{"compound": "KSbO3", "space_group": "R-3", "method": "DD-r2SCANH with spin-orbit coupling", "offset of the lowest direct gap above the band gap computed with DD-r²SCANH [eV]": 0.18}
{"compound": "tetragonal YCuTh2O5Se", "space_group": "P4/nmm, no. 129", "method": "DD-r2SCANH with spin-orbit coupling", "offset of the lowest direct gap above the band gap computed with DD-r²SCANH [eV]": 0.00}
{"compound": "Ca3CdSe4", "space_group": "Pm-3m", "method": "DD-r2SCANH with spin-orbit coupling", "offset of the lowest direct gap above the band gap computed with DD-r²SCANH [eV]": 0.03}
{"compound": "LaTiClF6", "space_group": "P63/mmc", "method": "DD-r2SCANH with spin-orbit coupling", "offset of the lowest direct gap above the band gap computed with DD-r²SCANH [eV]": 0.05}
{"compound": "rhombohedral Sr5Ca2Mg4O5N4", "space_group": "R3m, no. 160", "method": "DD-r2SCANH with spin-orbit coupling", "offset of the lowest direct gap above the band gap computed with DD-r²SCANH [eV]": 0.40}
{"compound": "monoclinic HgIn2GaSnP5", "space_group": "P2_1, no. 4", "method": "DD-r2SCANH with spin-orbit coupling", "offset of the lowest direct gap above the band gap computed with DD-r²SCANH [eV]": 0.00}
{"compound": "tetragonal Cu2MgSiTe4", "space_group": "I-4, no. 82", "method": "DD-r2SCANH with spin-orbit coupling", "offset of the lowest direct gap above the band gap computed with DD-r²SCANH [eV]": 0.18}
{"compound": "tetragonal Be2GeSiN4", "space_group": "I-4, no. 82", "method": "DD-r2SCANH with spin-orbit coupling", "offset of the lowest direct gap above the band gap computed with DD-r²SCANH [eV]": 0.13}
{"compound": "Tl2Mg12Cd4InAlSe18", "space_group": "Pm", "method": "DD-r2SCANH with spin-orbit coupling", "offset of the lowest direct gap above the band gap computed with DD-r²SCANH [eV]": 0.07}
{"compound": "K4Li3Tl2Ga3F18", "space_group": "P-3m1", "method": "DD-r2SCANH with spin-orbit coupling", "offset of the lowest direct gap above the band gap computed with DD-r²SCANH [eV]": 0.09}
{"compound": "orthorhombic CaAl4O7", "space_group": "Cmcm, no. 63", "method": "DD-r2SCANH", "offset of the lowest direct gap above the band gap computed with DD-r²SCANH [eV]": 0.00}
{"compound": "CaLaAgHgO4", "space_group": "P2/m", "method": "DD-r2SCANH with spin-orbit coupling", "offset of the lowest direct gap above the band gap computed with DD-r²SCANH [eV]": 0.00}
{"compound": "orthorhombic Ca2SiS4", "space_group": "Pnma, no. 62", "method": "DD-r2SCANH", "offset of the lowest direct gap above the band gap computed with DD-r²SCANH [eV]": 0.00}
{"compound": "rhombohedral CoAlO3", "space_group": "R-3, no. 148", "method": "DD-r2SCANH", "offset of the lowest direct gap above the band gap computed with DD-r²SCANH [eV]": 0.00}
{"compound": "orthorhombic KLi2AgP2O7", "space_group": "C222_1, no. 20", "method": "DD-r2SCANH with spin-orbit coupling", "offset of the lowest direct gap above the band gap computed with DD-r²SCANH [eV]": 0.02}
{"compound": "Ca2Ag2Bi2Ge2(OH)2S7", "space_group": "P21/m", "method": "DD-r2SCANH with spin-orbit coupling", "offset of the lowest direct gap above the band gap computed with DD-r²SCANH [eV]": 0.06}